DFT results

We ran LDA on ordered Sn₀.₂₅Si₀.₅Ge₀.₂₅Se₂ (space group C2) (remark: doubtful: it includes the strain energy of another functional's geometry) and found that its formation energy from the elements is -0.29 eV per atom.
We ran r2SCAN+rVV10 on CuInSTe (space group Cc) and found that its formation energy from the elements is -0.49 eV per atom.
We ran MACE-MPA-0 (machine-learned potential) on ordered Sr₀.₅Ca₂.₅Zn₂Ga (space group P3m1) and found that its formation energy from the elements is -0.31 eV per atom.
We ran PBEsol on SrMgSn (space group Pnma) and found that its formation energy from the elements is -0.61 eV per atom.
We ran PBEsol+D3(BJ) on BaCuAgO₂ (space group C2/c) and found that its formation energy from the elements is -1.33 eV per atom.
When Ba₃Sr₂CaO₆ (space group P6̄2m) is calculated with SevenNet-0 (machine-learned potential), the formation energy from the elements is -2.58 eV per atom.
We ran MACE-MPA-0 (machine-learned potential) on Sr2GeO4 (space group Fddd) and found that its formation energy from the elements is -2.67 eV per atom.
When Sc5AsTe5 (space group C2/m) is calculated with SOGGA (remark: doubtful: it includes the strain energy of another functional's geometry), the formation energy from the elements is -1.24 eV per atom.
We ran r2SCAN on Pt10InGa5 (space group P2/m) and found that its formation energy from the elements is -0.56 eV per atom.
When Pt₄Se₃SO₁₆ (space group Imm2) is calculated with PBEsol, the formation energy from the elements is -0.61 eV per atom.
When In₅NAs₃Sb (space group Cm) is calculated with PET-OMAD-S (machine-learned potential), the formation energy from the elements is -0.04 eV per atom.
When perovskite NaOsO₃ is calculated with MACE-MPA-0 (machine-learned potential), the formation energy from the elements is -1.39 eV per atom.
When V2CoPd (space group P4/mmm) is calculated with r2SCAN, the formation energy from the elements is -0.13 eV per atom.
We ran r2SCAN on RuPd3SiGe3 (space group Pm) and found that its formation energy from the elements is -0.43 eV per atom.
We ran r2SCAN on Sc₂RhGa₃ (space group P6₃/mmc) and found that its formation energy from the elements is -0.82 eV per atom.
When WPt₃Cu₂ (space group P4/mmm) is calculated with r2SCAN-L (remark: doubtful: it includes the strain energy of another functional's geometry), the formation energy from the elements is -0.19 eV per atom.
We ran r2SCAN+rVV10 on a 2D sheet of ScTeSe₄ (space group C2/m) (1 layer) (remark: doubtful: it includes the strain energy of another functional's geometry) and found that its formation energy from the elements is -0.64 eV per atom.
We ran LDA on Rb₂HgGeSe₄ (space group I4̄2m) (remark: doubtful: it includes the strain energy of another functional's geometry) and found that its formation energy from the elements is -0.69 eV per atom.
When MgSnSi2O6 (space group C2/c) is calculated with SevenNet-l3i5 (machine-learned potential), the formation energy from the elements is -2.42 eV per atom.
When MnSn2 (space group I4/mcm) is calculated with PBEsol, the formation energy from the elements is -0.05 eV per atom. Experiment gives it a formation enthalpy of -27.4 kJ/mol (tetragonal, 298 K).
We ran r2SCAN+rVV10 on Ba2IrNiZn6 (space group R-3m) (remark: doubtful: it includes the strain energy of another functional's geometry) and found that its formation energy from the elements is -0.30 eV per atom.
We ran SevenNet-l3i5 (machine-learned potential) on Pt3Ag2 (space group I4/mmm) and found that its formation energy from the elements is 0.01 eV per atom.
When ordered AlP₀.₆₂₅As₀.₃₇₅ (space group Pm) is calculated with PBEsol+D3(BJ) (remark: doubtful: it includes the strain energy of another functional's geometry), the formation energy from the elements is -0.45 eV per atom.
We ran TM on NiAgCu₂ (space group I4/mmm) (remark: doubtful: it includes the strain energy of another functional's geometry) and found that its formation energy from the elements is 0.14 eV per atom.